DFT results

According to r2SCAN, Co-doped Ir Σ5 (310)[001] symmetric tilt grain boundary (fcc) (0.94 nm² per solute atom) (remark: only its sign was checked against measurements) has a Rice-Wang change in cleavage work per impurity atom (negative when embrittling), impurity left in place on cleavage of 0.18 eV and a ΔW_sep (solute at its as-cleaved surface site) of 0.03 J m⁻².
At the r2SCAN level, Cu-doped Al Σ5 (210)[001] symmetric tilt grain boundary (fcc) (0.89 nm² per solute atom) (remark: only its sign was checked against measurements) shows a Rice-Wang strengthening energy per solute atom (positive = strengthening, negative = embrittling), solute in its most stable site on either fracture surface of 0.39 eV and a ΔW_sep (solute at its lowest-energy fracture-surface site) of 0.07 J m⁻².
At the RPBE level, P substituting for Sc at the Σ3 (112)[1-10] symmetric tilt grain boundary in L12 Al3Sc (one solute atom per 1.64 nm²) (remark: not checked against measurements; the cut leaves faces that lie above the crystal's plain ones) shows a Rice-Wang strengthening energy per solute atom (positive = strengthening, negative = embrittling), solute in its most stable site on either fracture surface of -1.22 eV.
According to PBEsol, N at the Mo(110)/TaN(0001) coincidence interface with Ta-terminated WC-type TaN (1 solute per 1.05 nm², 15:14 surface unit cell match, twist angle 0.4°, TaN strain 1.4% and -0.7%) (remark: the same calculation in r2SCAN missed its lab check; an idealized interface, with no sites tried inside the TaN) has a ΔW_sep per solute atom (Rice-Wang), solute on the Mo fracture surface, negative for embrittlement of -0.07 eV.